crystal, space group, method, heat of formation [eV atom⁻¹]
CsAcTeSe, R3m, DFT (r2SCAN), -1.93